Calculated properties

With hybrid DFT (HSE06), we obtain for an InAu5Sb2(100) slab (P2_1/m, no. 11) (9.7 Å film) a workfunction of 4.6 eV.
With hybrid DFT (HSE06), we obtain for a Ta4Ru5Zn(110) slab (P4/mmm, no. 123) (4.5 Å film) a calculated bandgap energy of 0.0 eV.
With DFT (r2SCAN), we obtain for a TaW4Ir5(110) slab (P4/mmm, no. 123) (5.9 Å film) a workfunction of 4.8 eV.
With DFT (LDA), we obtain for Sb_{Si} (next to 2 Si and 6 Zr) in zirconium disilicide (ZrSi2) (C2/c, no. 15) (1 in 20) an electronic density of states near the Fermi level (within about 0.4 eV) of 0.319 states/eV per atom.
With r2SCAN+SOC, we obtain for a neutral Hf vacancy (11-fold site) in Hf5Sb3 (Fmmm) (32-atom cell) an electronic density of states near the Fermi level (within about 0.4 eV) of 0.507 states/eV per atom.
Calculations on v_{Sn}^{×} in K2H6SnO6 (R-3, no. 148) (60-atom cell, from the pure elements) with DFT (PBEsol) yield a defect formation energy of 8.1 eV.
Calculations on a neutral P-on-Al antisite (site 3 of 3) in InAl3P3As (Cm) (48-atom cell, from the pure elements) with OFR2 (remark: doubtful: it includes the strain energy of another functional's geometry) yield a defect formation energy of 3.0 eV.
With DFT (r2SCAN), we obtain for a LiMoOsAl(110) slab (F-43m, no. 216) (6.4 Å film) a workfunction of 4.1 eV.
With vdW-DF2, we obtain for YNbSi (I4/mmm, no. 139) an electronic density of states near the Fermi level (within about 0.2 eV) of 1.151 states/eV per atom.
With optB88-vdW, we obtain for B_{i}^{×} in LaCuPdSb2 (P4/nmm, no. 129) (40-atom cell, from the pure elements) (remark: doubtful: it includes the strain energy of another functional's geometry) a defect formation energy of 2.6 eV.
With DFT (r2SCAN), we obtain for Ba2PbF6 (Immm) a hole effective mass m_h* harmonically averaged over directions of 3.057 mₑ, a Voigt–Reuss–Hill shear modulus of 24.94 GPa, a VRH-averaged elastic modulus E of 66.55 GPa, a Poisson's ratio (Hill) of 0.334, a longitudinal wave speed c_L in a polycrystal of 4.147 km/s and a transverse sound velocity v_t of the polycrystalline aggregate of 2.069 km/s.
Calculations on ordered Ta0.5Nb0.5P2 (P-1, no. 2) with MACE-MPA-0 (machine-learned potential) yield a transverse sound velocity v_t of the polycrystalline aggregate of 3.333 km/s and a Θ_D (elastic) of 440.0 K.
Calculations on Hg4SeSTe2 (C2, no. 5) with DFT (PBEsol) yield a calculated bandgap energy of 0.0 eV.
With DFT (r2SCAN), we obtain for HgGa4Sb4Se (Cm, no. 8) a cell parameter a of 7.520 Å, a unit cell dimension b of 4.343 Å and a lattice parameter c of 17.90 Å.
With vdW-DF, we obtain for Pb_{Li} (site 1 of 2) in wurtz-kesterite Li2ZnSnSe4 (1 in 8) (remark: doubtful: it includes the strain energy of another functional's geometry) a substitution energy of 2.2 eV.
Calculations on an YFeGe(100) slab (I4/mmm, no. 139) (8.0 Å film) with DFT (PBEsol) yield an average nearest-neighbor distance ⟨d_NN⟩ of 2.490 Å, a slab thickness between the outermost nuclei of 6.282 Å and a shortest interatomic distance of 2.312 Å.